Mn at the Σ9 (114)[1-10] symmetric tilt grain boundary in fcc Rh, substituting on the most compressed Rh site, one solute atom per 1.23 nm² by r²SCAN (remark: this method missed its lab check) => E_seg relative to a substitutional site in bulk Rh (negative if bound) -0.01 eV
Ti segregant at the N-terminated Rh(111)/TiN(111) coincidence interface, substituting on the most compressed Rh site, one solute atom per 1.00 nm², matched at 16:13 surface cells, rotated by 13.9°, TiN strained by -0.4% and -0.4% by r²SCAN (remark: not checked against measurements; an idealized interface, with no sites tried inside the TiN) => E_seg relative to a substitutional site in bulk Rh (negative if bound) -0.88 eV
P-segregated Rh(111)/wz-AlN(000-1) coincidence interface, N-terminated, interfacial solute density of one atom per 0.75 nm², 4:3 surface cells in coincidence at 30°, AlN side strained by -0.1% and -0.1% by PBEsol (remark: not checked against measurements; an idealized interface, with no sites tried inside the AlN) => minimum segregation energy over all sites, relative to a substitutional site in bulk Rh (negative if bound) -1.39 eV
W at the coincidence interface of Rh(111) with O-terminated α-quartz SiO2(0001), substituting on the most open Rh site, one solute atom per 0.81 nm², matched at 13:4 surface cells, rotated by 13.9°, SiO2 strained by -1.5% and -1.5% by r²SCAN (remark: not checked against measurements; an idealized interface, with no sites tried inside the SiO2) => E_seg relative to a substitutional site in bulk Rh (negative if bound) 0.09 eV
interfacial Ti in the Rh(111)/Si3N4(0001) coincidence interface (beta polymorph of Si3N4), substitutional solute on the Rh sublattice at 0.8 Å from the interfacial plane, 1.56 nm² per solute, 25:3 supercell matching, rotation 30°, in-plane strain in Si3N4 of 2% and 2% by r²SCAN (remark: not checked against measurements; an idealized interface, with no sites tried inside the Si3N4) => E_seg relative to a substitutional site in bulk Rh (negative if bound) -0.43 eV
Sn at the Rh(111)/α-Al2O3(0001) coincidence interface with Al-terminated α-Al2O3, substitutional solute on the Rh sublattice at 3.2 Å from the interfacial plane, 0.75 nm² per solute, 3:1 supercell matching, rotation 30°, in-plane strain in Al2O3 of -2.2% and -2.2% by r²SCAN (remark: not checked against measurements; an idealized interface, with no sites tried inside the Al2O3; the cell's two interfaces act on each other across the thin layer; a lower structure may exist; a lower, rearranged form isn't counted; the host has moments that may be an artifact) => E_seg relative to a substitutional site in bulk Rh (negative if bound) -0.23 eV
Cl at the coincidence interface of Rh(111) with two sheets of graphene, most stable interstitial site, one solute atom per 0.81 nm², matched at 13:16 surface cells, rotated by 13.9°, graphene strained by -1.6% and -1.6% by r2SCAN+rVV10 (remark: not checked against measurements; an idealized interface, with no sites tried inside the graphene) => E_seg relative to a substitutional site in bulk Rh (negative if bound) -2.95 eV